Calculated properties

1. W2SSeTe2 (P3m1, No. 156), substitutional Cl on the S site (Cl_S), 1 out of 4: HSE06+D3(BJ) calculated widest DOS gap near the Fermi level E<sub>F</sub> 0.369 eV, calculated HOMO-LUMO energy gap ΔE<sub>HL</sub> 0.000 eV
2. Sc<sub>2</sub>TiO<sub>5</sub> (No. 63): rigid-ion Morse (force field) polycrystalline shear modulus in the Voigt-Reuss-Hill approximation 70.66 GPa, Hill-averaged Young's modulus 187.1 GPa, Poisson's ratio (Hill) 0.324, v<sub>L</sub> (polycrystal) 8.734 km/s, isotropic aggregate V<sub>S</sub> 4.459 km/s, Debye temperature from elastic constants 637.2 K
3. Sc<sub>4</sub>AsTe<sub>3</sub>(100) slab (No. 139), 11.4 Å thick film: HSEsol (remark: doubtful: it includes the strain energy of another functional's geometry) surface energy γ 0.5 J/m^2
4. Zr<sub>2</sub>TiS<sub>3</sub>Se<sub>3</sub> (No. 146): HSE06+D3 threshold energy for strong absorption (10 per micrometer) 1.576 eV, spectral reflectance at 589 nm 39.84 %, index of refraction at 589 nm 4.239, k (589 nm) 0.860, index of refraction at 193 nm 2.208, k (193 nm) 1.516